First-principles data

monoclinic LuTl2LiBr6 (space group P21/c, no. 14) by r²SCAN+rVV10 -> per-atom electron population of the occupied Tl(6s) states 2.0, centre of gravity of the occupied Tl 6s states with respect to the top of the valence band -3.21 eV, per-atom electron population of the occupied Tl(6p) states 0.8, per-atom electron population of the occupied Lu(5d) states 1.8, per-atom electron population of the occupied Lu(4f) states 14, centre of gravity of the occupied Lu 4f states with respect to the top of the valence band -3.81 eV
cubic PbCdNa2 (space group F-43m, no. 216) by DFT (r2SCAN) -> electronic density of states N(EF) with SO coupling 0.10 per eV per atom
Nb5Se2S2 (space group C2/m) by DFT (r2SCAN) -> single-crystal elastic constant C11 224 GPa, single-crystal elastic constant C12 78.8 GPa, single-crystal elastic constant C13 82.8 GPa, single-crystal elastic constant C22 234 GPa, single-crystal elastic constant C23 79.0 GPa, single-crystal elastic constant C33 236 GPa
V13Mo2 (space group P-1) by DFT (r2SCAN) -> Mo atomic magnetic moment μ(Mo) -0.05 μ_B